Compound; Space group; Case; Functional; Result
fluorite-type PtAl2; Fm-3m; -2.4% uniaxial strain along [001]; LAK; "density of states within about 0.2 eV of the Fermi level 0.377 states/eV per atom; mean Fermi velocity 10.31 10⁵ m/s; energy relative to the unstrained cell 3.154 meV/atom; uniaxial stress, positive in tension -2.462 GPa"
TiSnGe2O8; Imm2; -; PET-MAD-S 1.6 (machine-learned potential); "shear modulus (Hill average) 119.5 GPa; Young's modulus (Hill average) 304.4 GPa; Poisson's ratio (Hill average) 0.273; longitudinal speed of sound in a polycrystal 8.050 km/s; transverse speed of sound in a polycrystal 4.495 km/s; elastic Debye temperature 685.0 K"